hexagonal Mo3WN4 (P-6m2, #187), B_i^{×}, 32-atom supercell, referenced to the pure elements; DFT-PBEsol; ΔEf 4.8 eV
trigonal W2SSeTe2 (P3m1, #156), Te_W^{×} (next to 3 S and 3 Te), 24-atom supercell, referenced to the pure elements; rev-vdW-DF2; ΔEf 3.9 eV
cubic Zn3V (Pm-3m, #221), Zn_V^{×}, 32-atom simulation cell, V-rich chemical potentials; MACE-MPA-0 (machine-learned potential); ΔEf 0.7 eV
zinc blende SiSn, Si_Sn^{×}, 32-atom simulation cell, Sn-rich chemical potentials; RPBE (remark: doubtful: it includes the strain energy of another functional's geometry); ΔEf -0.8 eV
β-dipotassium carbonate, V_C^{×}, 36-atom supercell, referenced to the pure elements; MACE-MPA-0 (machine-learned potential); ΔEf 6.9 eV
InGa5N6 (Cm), neutral N vacancy (site 1 of 6), 36-atom cell, from the pure elements; DFT-PBEsol; ΔEf 2.3 eV
orthorhombic zirconium dioxide (Pca21, #29), V_Zr^{×}, 24-atom simulation cell, O-rich chemical potentials; SevenNet-0 (machine-learned potential); ΔEf 5.3 eV
tetragonal SnTi2N3Br (P4/mmm, #123), V_N^{×} (5-fold site), 28-atom supercell, referenced to the pure elements; DFT-PBEsol; ΔEf 1.7 eV
trigonal MoTaN2 (P3m1, #156), V_Ta^{×} (site 1 of 2), 32-atom supercell, referenced to the pure elements; PET-OMAD-S (machine-learned potential); ΔEf 2.7 eV
triclinic In4AsPO10 (P1, #1), V_O^{×} (site 5 of 10), 32-atom supercell, referenced to the pure elements; DFT-PBE; ΔEf 2.3 eV
rhombohedral Al3Ga4As7 (R3m, #160), V_As^{×} (site 6 of 7), 56-atom supercell, referenced to the pure elements; DFT (r2SCAN); ΔEf 4.3 eV
VMo3N4 (P-3m1), neutral B interstitial, 32-atom cell, from the pure elements; vdW-DF-C09 (remark: doubtful: it includes the strain energy of another functional's geometry); ΔEf 4.1 eV
trigonal Al2InSc3N6 (P3m1, #156), V_Sc^{×} (site 3 of 3), 48-atom supercell, referenced to the pure elements; DFT-PBE (remark: doubtful: it includes the strain energy of another functional's geometry); ΔEf 8.5 eV
B2 nickel monoaluminide (Pm-3m, #221), V_Al^{×}, 32-atom simulation cell, Ni-rich chemical potentials; DFT (LDA) (remark: doubtful: it includes the strain energy of another functional's geometry); ΔEf 1.7 eV
2H graphite (carbon), H_i^{×}, 36-atom supercell, referenced to the pure elements; DFT-PBE (remark: doubtful: it includes the strain energy of another functional's geometry); ΔEf 1.5 eV
IrPtSi2 (P21/m), neutral Ir interstitial, 32-atom cell, from the pure elements; PET-OMAD-S (machine-learned potential); ΔEf 2.2 eV
W2MoSi6 (Fmmm), neutral W vacancy, 27-atom cell, from the pure elements; DFT-PBEsol; ΔEf 3.5 eV
trigonal W4S5Se3 (P3m1, #156), V_Se^{×} (site 3 of 3), 36-atom supercell, referenced to the pure elements; PBE+D3(BJ); ΔEf 2.7 eV
tetragonal SnTiS4 (I-4, #82), V_Sn^{×}, 30-atom supercell, referenced to the pure elements; PET-MAD-S 1.6 (machine-learned potential); ΔEf 2.9 eV
cubic MoBaO3, V_Ba^{×}, 35-atom supercell, referenced to the pure elements; DFT-PBEsol; ΔEf 3.5 eV
hexagonal BiIn7 (P-6m2, #187), V_In^{×} (site 3 of 3), 24-atom simulation cell, In-rich chemical potentials; PET-OMAD-S (machine-learned potential); ΔEf 0.5 eV
trigonal Ga5InAs5Sb (P3m1, #156), As_Ga^{×} (site 5 of 5), 36-atom supercell, referenced to the pure elements; PET-OMat-S+D3(BJ) (machine-learned potential); ΔEf 1.8 eV
δ′-niobium nitride, N_i^{×}, 36-atom simulation cell, N-rich chemical potentials; MACE-MPA-0 (machine-learned potential); ΔEf 3.3 eV
δ-tungsten mononitride, O_i^{×}, 36-atom simulation cell, W-rich chemical potentials; DFT-PBEsol; ΔEf 3.5 eV
trigonal Mo2S3Se (P3m1, #156), V_Mo^{×} (next to 6 S), 24-atom supercell, referenced to the pure elements; DFT (LDA) (remark: doubtful: it includes the strain energy of another functional's geometry); ΔEf 7.1 eV
WMoSi4 (P2), neutral Mo vacancy (site 1 of 3), 36-atom cell, from the pure elements; DFT-PBE (remark: doubtful: it includes the strain energy of another functional's geometry); ΔEf 2.7 eV
trigonal MoSi4C5 (P3m1, #156), V_C^{×} (site 5 of 5), 40-atom supercell, referenced to the pure elements; DFT-PBEsol; ΔEf 0.8 eV
rhombohedral AlInO3 (R32, #155), V_Al^{×}, 40-atom supercell, referenced to the pure elements; RPBE (remark: doubtful: it includes the strain energy of another functional's geometry); ΔEf 11.1 eV
tetragonal Zr2CO (P4/mmm, #123), O_i^{×}, 32-atom supercell, referenced to the pure elements; DFT-PBEsol; ΔEf -1.5 eV
trigonal Ge5Si7 (P3m1, #156), Ge_Si^{×} (site 1 of 7), 36-atom simulation cell, Ge-rich chemical potentials; PET-OMat-S (machine-learned potential); ΔEf 0.0 eV
triclinic ZnCdMg4As4 (P1, #1), Zn_As^{×} (next to 1 Cd and 6 Mg), 30-atom supercell, referenced to the pure elements; DFT-PBEsol; ΔEf 2.6 eV
SrHfSe6, neutral Hf-on-Sr antisite in a sheet, 32-atom cell, from the pure elements; PET-MAD-S 1.6 (machine-learned potential); ΔEf 0.0 eV